Computed values

We ran RPBE on rescaled r²SCAN geometries on the Mn_Cu–Ti_Cu defect pair in copper (Cu) in Fm-3m (supercell size: 108 sites) (remark: not checked against measurements; only an order of magnitude, with no vibrational entropy) and found that its equilibrium log₁₀[c_pair/(c_1 c_2)] in dilute solution at 100 °C (c_1 and c_2 for unpaired atoms, all concentrations per host atom) is 2.0 and its equilibrium log₁₀[c_pair/(c_1 c_2)] in dilute solution at 400 °C (c_1 and c_2 for unpaired atoms, all concentrations per host atom) is 1.8.